First-principles data

aqueous [Co(C3H4N2)(OH)(H2O)4]²⁺, octahedral, singlet, ligand bound by 1 ring N, protonated at ring N; ligand, in any protonation state: imidazole by B3LYP-D4/C-PCM with no outer waters => Co–N(ring) distance 1.898 Å, length of the Co–O(H) bond 1.836 Å, shortest cobalt–water bond length 1.932 Å, longest Co–water bond distance 1.989 Å